Simulation summary

With PBE0-D3(BJ)//ωB97X-D3(BJ), we obtain for the gas-phase dissociative ionization e⁻ + Rh(CNMe) → Rh⁺ + CNMe + 2 e⁻ (CNMe: methyl isocyanide) (remark: not checked against measurements; an atom's spin-orbit lowering may be too small) a thermochemical threshold energy at 0 K of 9.67 eV. With r²SCAN-D4//PBE0-D3(BJ), we obtain for the gas-phase reaction IrH(PF3)4 → IrH(PF3)3 + PF3 (remark: not checked against measurements) a reaction enthalpy at 298 K of 177.3 kJ/mol. With DD-PBE0 on HSE06 geometries, we obtain for the zirconium vacancy (VZr) in ZrSiO₄ in I4₁/amd, no. 141 (charge +1, spin 1/2, about C1 symmetry, nucleus: O with 1 Si at 1.63 Å and 2 Zr at 2.11 to 2.32 Å, 2.77 Å from the atom with the most spin) (remark: the state is in doubt) an isotropic ¹⁷O hyperfine coupling a of -5.70 MHz, an axial ¹⁷O hyperfine coupling b (A∥ = a + 2b) of -5.08 MHz and a net spin on the atom (in its Voronoi cell) of 0.026 electrons. With optB88-vdW//r²SCAN+rVV10, we obtain for the reaction Mo(CO)6 → Mo(CO)5* + CO at a full inhibitor layer of butanoic acid (bound by nPrCOOH + OH* → C4H7O2* + H2O; 4.5 per nm²), less one molecule per cell, on amorphous Al₂O₃ with 7.2 OH per 100 Å² of surface (1.11 nm² surface unit cell) (remark: not checked against measurements; one patch of a glass that a learned potential made; the reference layer relaxed to a lower form; the slab has a lower form) a reaction energy (from the separated reactants to the adsorbed products) of 0.76 eV and a reaction energy (from the separated reactants to the separated products) of 0.85 eV. Calculations on a vacancy of Se in free-standing monolayer PdSe2 (pentagonal) with r²SCAN+rVV10 yield a most stable charge with Fermi level in mid gap of 0.00 e. Calculations on the 12 O atoms (those within 4 Å of the defect) at an O vacancy (charge 0; the missing O was bonded to 2 In and 1 Ga; nearest metals In at 1.7 Å, In at 2.1 Å, Ga at 2.4 Å, Ga at 3.1 Å and Ga at 3.4 Å) in amorphous InGaZnO4 (cooled at 270 K/ps) with DFT-r2SCAN (remark: not checked against measurements; a learned potential made the glass; the structure isn't a minimum in HSE06) yield a mean initial-state O 1s binding-energy shift (relative to the same atoms without the defect) of 0.03 eV. With r²SCAN-D4/SMD//B3LYP-D4, we obtain for the reaction of H₃O⁺(aq) with the GaSb model cluster Ga(OH)₂(H₂O)-SbH₂ that hydrolyzes the Ga–Sb bond (hydrolytic pathway, 1 M etchant, 3 added explicit waters) (remark: this method missed its lab check; the change with temperature is unreliable; the metal has fewer neighbors than in many solids, so may react far more easily than its film; the metal may hold too few waters; ωB97M-V's barriers on metals are below measured ones) a log10 of the Eyring rate per bond in s⁻¹ (80 °C, 1 mol/L of etchant) of -0.1 and a log10 of the Eyring rate per bond in s⁻¹ (160 °C, 1 mol/L of etchant) of 1.3. Calculations on a Ga atom (bonded to 4 O; 2.95 Å from the defect) at interstitial H (charge +1; as a hydroxyl; nearest metals Ga at 2.5 Å, In at 2.7 Å, Ga at 2.9 Å, Ga at 3.2 Å and In at 3.2 Å) in amorphous In-Ga oxide (In:Ga = 3:1) with DFT-r2SCAN (remark: such values missed their lab check; a learned potential made the glass) yield a quadrupole coupling C_Q of ⁷¹Ga of 20.1 MHz and a field-gradient asymmetry η of 0.39. Calculations on a hydrogen interstitial (Hᵢ) in HfO₂ in Pca2₁, no. 29 (charge 0, spin 1/2, about C1 symmetry, nucleus: O with 1 H at 1.05 Å and 3 Hf at 2.12 to 2.32 Å, 1.05 Å from the atom with the most spin) with r²SCAN on HSE06 geometries (remark: this charge is never the stable one; the electron may be partly the host's own) yield a quadrupole coupling eQVzz/h of ¹⁷O of -5.45 MHz and a net spin on the atom (in its Voronoi cell) of 0.106 electrons. Calculations on the reaction RhCp(CO)2* → Rh(cyclo[CCHCHCHCH])(CO)2* + H* on Rh(111) precovered with 12.7 H per nm² (1.57 nm² surface supercell) with optB88-vdW//rev-vdW-DF2 (remark: the same calculation in rev-vdW-DF2 missed its lab check on clean surfaces' barriers) yield an activation barrier from the adsorbed reactant of 1.35 eV, an energy of the transition state relative to the gas-phase reactant of -1.24 eV and an energy of the transition state less that on the clean surface, both relative to the gas of 1.19 eV. Calculations on [SiF₄(H₂O)₂] dissolved in water (octahedral, S = 0) with ωB97M-V/SMD//B3LYP-D4 with no outer waters yield an intrinsic atomic orbital charge on Si of 2.03 e, a mean intrinsic atomic orbital charge per F ligand of -0.63 e, a mean intrinsic atomic orbital charge per water ligand of 0.24 e and an intrinsic atomic orbital charge on the most positive H of 0.455 e. With one-shot HSE06 on r²SCAN+rVV10 orbitals and geometries, we obtain for a free-standing (-111) film of 5 cation layers cut from monoclinic (P21/c) ZrO2 (with 3 HCl taken up on each face per 44 Å² cell) (remark: not checked against measurements) a surface energy (mean of both faces, relative to the crystal and free HCl at 0 K) of -0.25 J/m2, an energy relative to the bulk monoclinic (P21/c) phase and free HCl at 0 K of -69.5 meV per cation and an energy change from the bare film (per HCl taken up, negative if favorable) of -1.195 eV. With rev-vdW-DF2, we obtain for an ordered monolayer of the alkyne C8H6 (R-C≡CH → RCC* + ½ H2, R = phenyl) on bare Mo(110) (4.77 molecules per nm², 2 per cell) (remark: this kind of calculation missed its lab check; such changes were mostly too negative) a change in work function on coating of -0.77 eV. With DFT-HSE06, we obtain for a complex of a hydrogen interstitial and a substitutional carbon dopant (Hᵢ–C_Si) in diamond cubic Si (charge-state-specific ground-state geometry) (remark: a charge isn't stable at this strain) a change in formation energy at -2% biaxial strain in the (001) plane in the most favourable orientation (charge -1, Fermi level at the valence band top) of -326 meV and a change in formation energy at +2% biaxial strain in the (001) plane in the most favourable orientation (charge -1, Fermi level at the valence band top) of -21 meV. With ωB97M-V//ωB97X-D3(BJ), we obtain for the gas-phase dissociative ionization e⁻ + YOCl → YO + Cl⁺ + 2 e⁻ (remark: not checked against measurements) a thermochemical threshold energy at 0 K of 17.77 eV. With HSE06 on r²SCAN geometries, we obtain for slip by 1/2[1-10] on (111) in C in Fd-3m (in the shuffle set, with 10×10²⁰ free electrons per cm³) (remark: not checked against measurements; an electronic state is unsure) a unstable stacking fault energy (also relaxed sideways) of 8526 mJ/m². Calculations on the aqueous cleavage of the Si-O bond of Si(CH2Cl)(OH)2-OSiH3 (a cluster model of a low-k film or a silane's monolayer) by acid hydrolysis with H3O⁺ (3 additional explicit H₂O, etchant at 1 mol L⁻¹, associative reaction path) with ωB97M-V/SMD//B3LYP-D4 (remark: this method missed its lab check; probably too high, as the hydronium must stay beside the bond) yield an electronic energy of the reactant complex relative to the separated reactants of -39.6 kJ/mol, an electronic energy of the first transition state relative to the separated reactants (Si-O forms and H transfer) of 20.3 kJ/mol, an electronic energy of the intermediate relative to the separated reactants (adduct) of 16.9 kJ/mol, an electronic energy of the second transition state relative to the separated reactants (Si-O breaks and H transfer) of 26.7 kJ/mol and an electronic energy of the product complex relative to the separated reactants of -15.4 kJ/mol. Calculations on one Re atom on free-standing pristine monolayer 1T-PtSe2 with rev-vdW-DF2 on r²SCAN+rVV10 geometries (remark: not checked against measurements; may not be converged) yield a barrier to pass through the sheet from its deepest site of 1.00 eV. With DFT (LDA), we obtain for silicon-doped Hf₀.₅Zr₀.₅O₂ in the polar Pca2_1 phase, Si on 9.38% of cation sites (zero stress, single Zr₁₅Hf₁₄Si₃O₆₄ SQS, single domain, axis 1 ∥ long axis, axis 3 ∥ P (fluorite reference)) (remark: not checked against measurements) an elastic constant C44 of 79 GPa, an elastic constant C55 of 67 GPa and an elastic constant C66 of 107 GPa. Calculations on tetrakis(dimethylamido)hafnium adsorbed on a full inhibitor layer of 1-hexyne (bound by BuCCH → C6H9* + ½ H2; 6.3 per nm²) on bare Ru(0001) (1.57 nm² cell) with rev-vdW-DF2//r²SCAN+rVV10 (remark: not checked against measurements) yield a molecular adsorption energy (negative if bound) of -0.53 eV. Calculations on the gas-phase ion-pair formation e⁻ + SnH(OMe)2 → Sn(OMe)2⁺ (rearranged) + H⁻ + e⁻ with PBE0-D3(BJ)//ωB97X-D3(BJ) (remark: not checked against measurements) yield a thermochemical threshold energy at 0 K of 8.58 eV. Calculations on CO adsorbed on W(110) with rev-vdW-DF2 yield a shortest bond from adsorbate C to surface W of 2.00 Å, a shortest bond from adsorbate O to surface W of 2.23 Å and a C-O bond length within the adsorbate of 1.26 Å. Calculations on the gas-phase dissociation CoOCl⁺ → CoO⁺ + Cl with ωB97M-V//ωB97X-D3(BJ) (remark: not checked against measurements; the double hybrid and the other functionals disagree; a ground state's spin is unsure) yield a dissociation energy at 0 K of 1.50 eV. Calculations on F in place of O in the a-HfO₂ stack between W(110) electrodes, with an added 6.2 O/nm² (in a-HfO₂, 9.5 Å from the outermost atomic plane of the electrode at interface 1, coordinated by 4 Hf, 8.8×10¹³ cm⁻²) with DFT-HSE06 (remark: one site in one model) yield a charge state at the electrode's Fermi level of 1 e, a number of Bader electrons that the electrode gains from the defect of 0.44, a length of the F atom's shortest bond, to Hf of 2.2 Å and a Bader charge of the F atom of -0.82 e.